Formula; System; Theory; Remark; Result
a-In–Ga–Zn–O with cation ratio In:Ga:Zn = 2:3:1; "Ga atom (bonded to 4 O; 3.08 Å from the defect) at interstitial H (charge +1; as a hydroxyl; nearest metals Zn at 2.3 Å, Ga at 2.6 Å, In at 2.6 Å, In at 2.7 Å and Ga at 2.9 Å)"; HSE06 on r2SCAN geometries; "such values missed their lab check; a learned potential made the glass"; nuclear quadrupole coupling constant C_Q of ⁷¹Ga 17.6 MHz
fluorinated monoclinic ZrO2(-111), with 18.0 F per nm²; "top Zr atom (originally bonded to 6 F; already out on the surface, 6.4 Å from its lattice site) carrying 4 H (the surface has 4 F fewer), in a rebuilt form of the surface, 1.33 nm² cell"; r2SCAN+rVV10; "includes a rearrangement of the surface; the surface has many rebuilt forms, and lower ones may exist; the surface is metastable, as it has a lower form"; "Zr Bader charge 2.45 e; total net charge on the ligands (Bader) -2.10 e; outward relaxation of the Zr atom -2.96 Å; smallest bond length linking the zirconium atom to the surface 2.05 Å; number of remaining Zr–surface bonds 5"
interfacial Ti in the Mo(110)/two-layer graphene coincidence supercell; one solute atom per 1.12 nm², matched at 16:22 surface cells, rotated by 6.2°, graphene strained by -0.1% and -2.6%; RPBE+D4; "the same calculation in r2SCAN missed its lab check; an idealized interface, with no sites tried inside the graphene; its dispersion energy is unsure; its electronic state is unsure"; segregation-induced change in the ideal work of separation per solute atom left on the graphene side (Rice-Wang, negative = embrittling) 4.70 eV
gas-phase reaction MoOF₄ + (CH₃)₃CNH₂ → MoO((CH₃)₃CNH)F₃ + HF; -; ωB97X-D3(BJ); -; "length of the first reactant's molybdenum–fluorine bond undergoing reaction 1.84 Å; Mayer bond index for the Mo-F bond that reacts in the first reactant 0.90; Hirshfeld charge of Mo in the first reactant 1.13 e; reacting H-N bond distance in reactant 2 1.02 Å; MBO of the reacting H–N bond in reactant 2 0.99"